Computed values

Compound; Symmetry; Case; Method; Remark; Result; experiment
ZnLi7; Fm-3m; -; AM05; -; average DOS within approximately ±0.2 eV of the Fermi level 0.454 states/eV per atom; -
gupeiite (Fe3Si); -; +2.4% uniaxial strain along [001], other dimensions held; PET-OMat-S (machine-learned potential); -; "strain energy 4.539 meV/atom; σ (uniaxial, tension positive) 5.423 GPa"; -
KTlCdZrS4; No. 23; -; DFT (r2SCAN); -; E_f -1.21 eV atom⁻¹; -
orthorhombic Bi2Se3; No. 62; -; M06-HF; -; computed minimum direct band gap 5.976 eV; Bi2Se3 (tetradymite type, R-3m): band gap 0.28 eV
GaScO3; No. 160; -; LAK; -; orientationally averaged effective hole mass (harmonic average) 0.747 m₀; -
rock-salt ScN; -; -; DFT (r2SCAN); -; "density 4.270 g/cm3; average nearest-neighbor distance 2.255 angstrom; lattice constant a 4.510 angstrom; mean Sc-site bond distance (CN = 6) 2.255 angstrom"; density 4.21 g/cm³ (B1), a = 4.502 Å (rocksalt)
LiVRuSi; No. 216; on the lattice of LiTaRuSi; SG4; -; "Poisson's ratio (Hill) 0.242; longitudinal sound velocity vl (polycrystalline) 6.247 km/s; transverse acoustic velocity vT in polycrystalline form 3.642 km/s; elastic Debye temperature θD 506.3 K"; -
C18H12F4; No. 2; -1% uniaxial strain along [010]; r²SCAN+D3(BJ); doubtful; CBM effective mass 2.03 m₀; -
RbCN5O2; No. 9; -; evGW0@PBEsol; -; computed minimum direct band gap 6.845 eV; -
HgIn4Sb4Se; No. 160; +0.8% uniaxial strain along [11-20]; SOGGA; -; computed band gap 0.00 eV; -
V2TaNbO8; No. 35; no spin; DFT-LDA; doubtful: it includes the strain energy of another functional's geometry; energy relative to the ferromagnetically initialized configuration 43.72 meV per V atom; -
PtMoS4; No. 12; on the lattice of PtMoSe4; DFT-LDA; -; average DOS within approximately ±0.2 eV of the Fermi level 0.555 states/eV per atom; -